Simulation summary

Mn4AuAl intermetallic (No. 123) by DFT-r2SCAN => theoretical density 8.16 g/cm³, decomposition energy (negative if stable) 27 meV/atom, cohesive energy of the solid 3.58 eV per atom, total density of states (TDOS) at EF 0.25 per eV per atom
GdSc2O4 (Cmcm) by DFT-PBE => theoretical density 6.01 g/cm³, decomposition energy (negative if stable) 26 meV/atom, cohesive energy of the solid 6.82 eV per atom, total density of states (TDOS) at EF 0.41 per eV per atom
lithium cerium chloride Li2CeCl6 (No. 162) by r2SCAN+rVV10 => theoretical density 2.83 g/cm³, decomposition energy (negative if stable) 20 meV/atom, cohesive energy of the solid 3.92 eV per atom
Cd2SiS4 (I-42m) by DFT-r2SCAN => theoretical density 3.65 g/cm³, cohesive energy of the solid 3.46 eV per atom
lanthanum manganese carbide LaMn2C2 (No. 139) by DFT-r2SCAN => theoretical density 6.98 g/cm³, decomposition energy (negative if stable) 62 meV/atom, cohesive energy of the solid 5.31 eV per atom, total density of states (TDOS) at EF 0.47 per eV per atom
RbIF6 (No. 166) by DFT-PBE => theoretical density 3.24 g/cm³, cohesive energy of the solid 3.04 eV per atom
lithium rhenium oxide LiRe2O6 (No. 136) by DFT-r2SCAN => theoretical density 8.68 g/cm³, decomposition energy (negative if stable) 97 meV/atom, cohesive energy of the solid 5.53 eV per atom, total density of states (TDOS) at EF 0.36 per eV per atom
sodium hexafluorophosphate (No. 148) by DFT-r2SCAN => theoretical density 2.76 g/cm³, decomposition energy (negative if stable) -126 meV/atom, cohesive energy of the solid 4.18 eV per atom [experiment: NaPF6 (Fm-3m): density 2.369 g/cm³ (298 K)]
cesium cobalt oxide Cs5Co2O7 (No. 64) by r2SCAN+U => theoretical density 4.48 g/cm³, decomposition energy (negative if stable) 68 meV/atom
rubidium chlorate (No. 160) by DFT-r2SCAN => theoretical density 3.24 g/cm³, decomposition energy (negative if stable) 97 meV/atom, cohesive energy of the solid 2.92 eV per atom [experiment: density 3.19 g/cm³ (hexagonal)]
cerium cadmium fluoride CeCdF6 (No. 11) by DFT-r2SCAN => theoretical density 5.97 g/cm³, decomposition energy (negative if stable) -6 meV/atom, cohesive energy of the solid 4.72 eV per atom
magnesium indium aluminum fluoride MgInAlF6 (No. 216) by DFT-r2SCAN => theoretical density 3.96 g/cm³, decomposition energy (negative if stable) 97 meV/atom, cohesive energy of the solid 4.76 eV per atom